Simulation summary

Within PBEsol ΔSCF on r²SCAN+rVV10 geometries, a surface Ta atom (bonded to 5 N, and to Si of the adsorbate; 0.6 Å below the adsorbate-free surface's top heavy atom) beside intact adsorbed Si2Cl6 on adsorbate-free cubic-phase TaN(100) with structural distortion (θ = 0.65 nm⁻²) (remark: its lab check passed, but had no case like this; the thin slab distorts; the surface is metastable, as it has a lower form; partly dissociated, with a bond stretched by over 18%; the slab is probably too thin, so it may be 0.4 eV off; its calibration, in a metal, may not carry over) is found to have a Ta 4f7/2 BE (vs. EF, one-point calibration to experiment) of 23.59 eV.
Within RPBE ΔSCF on r²SCAN+rVV10 geometries, a surface Ta atom (bonded to 10 Ta, and to 2 C and 2 O of the adsorbate; level with the adsorbate-free surface's top heavy atom) beside reacted W(CO)6 (split into C5O5W (on Ta) and CO (on Ta)) on bare Ta(110) slab (θ = 0.81 nm⁻²) (remark: its lab check passed, but had no case like this; other products may be lower) is found to have a Ta 4f7/2 BE (vs. EF, one-point calibration to experiment) of 22.33 eV and a Ta 4f7/2 CLS relative to the substrate component of 0.77 eV.